Computed values

Q: What does DFT (r2SCAN) give for CuCs2P (space group Cmcm)?
A: The net magnetic moment μ is 0.0 Bohr magnetons per atom.